DFT results

optB88-vdW//PBE0-D3(BJ) predicts that the gas-phase reaction SiHCl3 → SiCl2 + HCl (remark: the same calculation in ωB97M-V missed its lab check on main-group barriers) has an Eyring activation enthalpy at 298 K (single step) of 244.0 kJ/mol. r2SCAN+rVV10 predicts that the P21/c monoclinic phase of Hf0.5Zr0.5O2 with La dopants at 12.5% of cation sites and charge-neutralizing O vacancies at 3.12% of sites (+2% biaxial strain relative to the polar phase's (111) plane, lowest-energy orientation for this phase, one Hf14Zr14La4O62 SQS cell) has a V/N_cation of 35.11 Å3 and a mean biaxial stress (tension positive) of -1.8 GPa. HSE06 predicts that a Si dangling bond (backed by three O) with added H near the interface of SiO2 on Si(001) (3.1 Å into the a-SiO2 from interface 1) (remark: one site in one model; a lower structure may be missing; the defect moves or rebonds away from this site; this method missed its lab check) has a binding energy (positive if bound) relative to interstitial H 2.3 Å into the amorphous SiO2 (Fermi level at the CBM of Si) of 3.26 eV. LAK on r2SCAN geometries gives a Ga atom (bonded to 5 O; 3.89 Å from the defect) at interstitial H (charge -1; as H on metal; nearest metals Ga at 1.5 Å, Ga at 2.2 Å, Ga at 2.8 Å, Ga at 3.1 Å and Ga at 3.7 Å) in amorphous In-Ga-O with In:Ga = 1:2 (remark: such values missed their lab check; a learned potential made the glass; usually not the lowest form at this charge; includes a lasting rearrangement of the glass; the sign means little, as η is near 1) a ⁷¹Ga C_Q of -15.5 MHz. HSE06 on r2SCAN geometries gives an O atom (bonded to 1 Ga and 3 Zn at 1.83 to 2.20 Å) in amorphous Ga-Zn-O with Ga:Zn = 1:1 (melt-quench model no. 2, without defects) (remark: such values missed their lab check; a learned potential made the glass) a ¹⁷O quadrupolar coupling constant C_Q of -1.52 MHz. B2GP-PLYP-D3(BJ)//ωB97X-D3(BJ) gives the gas-phase dissociation c-C4F7 → C4F6 (SMILES FC1(F)[C]C(F)(F)C1(F)F) + F (parent molecule: heptafluorocyclobutyl radical) (remark: not checked against measurements) a BDE(0 K) of 5.19 eV. harmonic transition-state theory on optB88-vdW//rev-vdW-DF2 gives the conversion of adsorbed MoO2F2 and adsorbed boron into adsorbed MoO2F and adsorbed BF on Mo(110) (remark: the same calculation in rev-vdW-DF2 missed its lab check on barriers; the barrier may be too low, as DFT didn't follow the whole path; a lower minimum lies just before the saddle) a log10 k_fwd (s⁻¹ per site, unit coverages) at 200 °C of 7.9, a log10 k_fwd (s⁻¹ per site, unit coverages) at 300 °C of 8.7 and a log10 k_fwd (s⁻¹ per site, unit coverages) at 400 °C of 9.3. r2SCAN predicts that a vacancy on the N sublattice (VN) in aluminium nitride (total spin moment of 1 μB in the +2 charge state and 0 μB in the +1 charge state) (remark: such values missed their lab check) has a relaxation energy in charge state +2, from the equilibrium geometry of charge state +1 of 0.98 eV, a Huang–Rhys factor on the q = +2 potential energy surface, starting from the q = +1 structure of 28, an effective harmonic phonon energy of the q = +2 potential energy curve in the +2/+1 configuration coordinate diagram of 30 meV, a relaxation energy in charge state +1, from the equilibrium geometry of charge state +2 of 1.18 eV, a Huang–Rhys factor on the q = +1 potential energy surface, starting from the q = +2 structure of 27 and an effective harmonic phonon energy of the q = +1 potential energy curve in the +2/+1 configuration coordinate diagram of 39 meV. HSE06 ΔSCF on r2SCAN+rVV10 geometries predicts that a surface O atom (bonded to 2 Al, and to Al of the adsorbate; level with the adsorbate-free surface's top heavy atom) beside the adsorbed product of the step O-AlCl2* + H2O → O-AlCl(OH)* + HCl (earlier: AlCl3 monomer binds at O-H and loses Cl as HCl) on hydroxylated α-Al2O3(0001) surface with 15.3 bridging OH groups per nm² (areal coverage of 0.73 per square nanometer) (remark: its lab check passed, but had no case like this; the product may have lower forms) has an O 1s core-electron binding energy (CEBE) from the adsorbate-free substrate's vacuum level on a scale anchored to one measured line of 533.96 eV and an O 1s CLS relative to the substrate component of -0.20 eV. LDA predicts that wz-ZnO with a cation-site Be concentration of 8.33% (σ = 0, single SQS configuration, Zn44Be4O48) (remark: not checked against measurements) has a thickness-extensional coupling factor squared, k_t² of 6.9 %. r2SCAN gives an O atom (bonded to 4 In; 2.90 Å from the defect) at interstitial H (charge +1; as a hydroxyl; nearest metals Zn at 2.5 Å, Zn at 2.6 Å, In at 2.7 Å, In at 3.0 Å and Zn at 3.3 Å) in amorphous In-Ga-Zn oxide (In:Ga:Zn = 5:1:6) (remark: not checked against measurements; a learned potential made the glass; without the cell's charged background, about 0.2 eV higher per unit of positive charge; with the core hole its sign may differ) an initial-state ΔBE(O 1s) vs. the O mean in the defect-free film of 0.15 eV and a change in the atom's initial-state O 1s binding energy on introducing the defect of 0.15 eV. LC-ωPBE-D3(BJ)/SMD//B3LYP-D4 gives the aqueous cleavage of the Ti-N bond of Ti(NH2)3-NHTi(NH2)3 (a cluster model of a nitrogen-rich nitride of Ti) by OH⁻ (explicit solvation by 3 extra waters, 1 molar etchant, hydrolytic mechanism) (remark: this method missed its lab check; the metal has fewer neighbors than in many solids, so may react far more easily than its film; the metal may hold too few waters; ωB97M-V's barriers on metals are below measured ones; forms with a further bridge, which can be much lower, were left out) a Gibbs free energy of activation ΔG‡ at 25 °C for the greatest climb from the reactants or any previously reached minimum of 28.4 kJ/mol and a log10 of the per-bond transition state theory rate in s⁻¹ at 25 °C in 1 M etchant of 7.8. scalar-relativistic LDA gives a pair of neutral He and Co atoms in vacuum (lowest potential curve found, separated-atom asymptote set to zero) (remark: not checked against measurements) a pair potential V(r) at r = 2 Å of 0.083 eV, a pair potential V(r) at r = 2.2 Å of 0.039 eV, a pair potential V(r) at r = 2.4 Å of 0.013 eV, a pair potential V(r) at r = 2.6 Å of -0.004 eV and a pair potential V(r) at r = 2.8 Å of -0.013 eV. harmonic transition-state theory on RPBE//rev-vdW-DF2 gives the reaction Ru(chd)(CO)3* → Ru(CO)3* + chd* on Ru(0001) precovered with 3.8 NH per nm² (1.59 nm² cell, chd: 1,3-cyclohexadiene) (remark: the barrier may be too high, as the path starts above the reactants' lowest state; only an estimate, as no saddle converged; may be too fast, as any rise to the separated fragments isn't counted) a log10 of the forward rate constant in s⁻¹ at 200 °C of -4.2, a log10 of the forward rate constant in s⁻¹ at 300 °C of -0.9, a log10 of the forward rate constant in s⁻¹ at 400 °C of 1.4 and a log10 of the reactive uptake coefficient at 300 °C, excluding site blocking by the layer of -16.7. r2SCAN + T-matrix and Boltzmann transport predicts that F on the O site (FO) in beta-gallia (C2/m) (+1 charged defects at 1 × 10²⁶ m⁻³, on the 3-coordinated O site linking two Ga-centered octahedra, ignoring scattering by free electrons and holes) (remark: this method missed its lab check on dopants that give free carriers; the defect's scattering is probably a little low) has a mean phonon-defect scattering rate τ⁻¹ at 1.5 THz from the force-constant perturbation VK alone of 0.47 ns⁻¹, a mean phonon-defect scattering rate τ⁻¹ at 2 THz from the force-constant perturbation VK alone of 2.0 ns⁻¹, a mean phonon-defect scattering rate τ⁻¹ at 3 THz from the force-constant perturbation VK alone of 14 ns⁻¹, a mean phonon-defect scattering rate τ⁻¹ at 4 THz from the force-constant perturbation VK alone of 29 ns⁻¹ and a mean phonon-defect scattering rate τ⁻¹ at 6 THz from the force-constant perturbation VK alone of 40 ns⁻¹. r2SCAN+rVV10 predicts that tetragonal (P42/nmc) ZrO2 with La on 6.25% of the cation sites and Ta on 6.25% of the cation sites (clamped to the polar phase's (001) plane at -2% biaxial strain, in its own lowest orientation, one quasi-random Zr28La2Ta2O64 cell) has an O effective coordination number of 3.2 and an average bond distance of O to its bonded neighbors of 2.143 Å. rev-vdW-DF2 predicts that CHCHCH adsorbed on Si-terminated hexagonal MoSi2(10-11) has a Bader charge on the adsorbate (net) of -1.72 e, a ΔWF on adsorption, 1.07 nm² per adsorbate of -0.39 eV and a wavenumber of the stiffest harmonic adsorbate mode of 3046 cm^-1. DD-r2SCAN + one-dimensional multiphonon theory with HSE06 coupling gives a vacancy on the N sublattice (VN) in beta-trisilicon tetranitride (P63/m) (N site with Si coordination number 3 and average bond distance 1.73 Å, supercell moment 0 μB for charge +3, 1 μB for charge +2) (remark: one charge is never the lowest (negative U); the repulsion is overstated; such values missed their lab check badly, and real capture can be far faster) a direct multiphonon hole capture cross-section at room temperature, charge state +2 of 2.1e-24 cm². ωB97X-D3(BJ) predicts that gaseous Ru(EtCp)(dmpd)⁺ (doublet, cation of: (2,4-dimethylpentadienyl)(ethylcyclopentadienyl)ruthenium (DER)) has a vibrational zero-point energy of 8.316 eV. harmonic transition-state theory on rev-vdW-DF2 gives the dissociation of SiCl3N(C(CH3)(NCH3))(CH3)* into Me-amd* and SiCl3* on the Si-terminated (011) surface of MnP-type RhSi (axes b < a < c) (Me-amd: N,N'-dimethylacetamidinate) (remark: this method missed its lab check on barriers; a lower path, on which other bonds change too, may exist; only an estimate, as no saddle converged) a log10 of the backward rate constant in site⁻¹ s⁻¹ at 300 °C and unit coverages of -8.8 and a log10 of the reaction probability per gas-surface collision at 300 °C of -6.7. PBEsol ΔSCF on r2SCAN+rVV10 geometries gives an N atom (bonded to 3 F, and to Hf of the surface) of intact adsorbed NF3 on hydroxylated (-111) surface of monoclinic HfO2 with 2.3 terminal and 2.3 bridging OH groups per nm² (areal coverage of 0.76 per square nanometer) (remark: not checked against measurements; at best metastable, as a reacted form is lower; less sure, as electrons probably drifted into a level that the hole pulls down) a XPS chemical shift of N 1s vs. N bonded to 3 F in NF3(g) of -1.89 eV. r2SCAN gives a Ga atom (bonded to 4 O; 1.93 Å from the defect) at an O vacancy (charge 0; the missing O was bonded to 2 In and 1 Ga; nearest metals In at 1.5 Å, In at 1.8 Å, Ga at 1.9 Å, Ga at 3.5 Å and In at 3.6 Å) in amorphous In-Ga oxide (In:Ga = 2:1) (remark: not checked against measurements; a learned potential made the glass; with the core hole its sign may differ) an initial-state ΔBE(Ga 1s) vs. the Ga mean in the defect-free film of -0.02 eV and a change in the atom's initial-state Ga 1s binding energy on introducing the defect of 0.32 eV. rev-vdW-DF2 gives pseudomorphic Ag on Re(0001) (remark: the same calculation in r2SCAN+rVV10 missed its lab check on wetting) a formation energy per atom of monolayer 1 relative to the unstrained bulk metal (negative = wetting) of -0.27 eV, a layer 2 addition energy per atom, relative to the equilibrium bulk metal of 0.00 eV, a layer 3 addition energy per atom, relative to the equilibrium bulk metal of 0.03 eV, a formation energy of the first monolayer per unit area, from the bulk metal and the bare substrate of -0.64 J/m2, a cohesive energy per atom of the first monolayer on the substrate, including film–substrate bonding, vs. free atoms (positive = bound) of 3.03 eV and an energy per atom for the first ML to go subsurface, under the outermost substrate layer of 1.65 eV. ωB97M-V//ωB97X-D3(BJ) predicts that the reactant complex of the gas-phase insertion TaI5 + SiH2 → Ta(SiH2I)I4 (singlet) (remark: not checked against measurements) has a ΔH_298 with respect to the isolated reactants of -130.1 kJ/mol.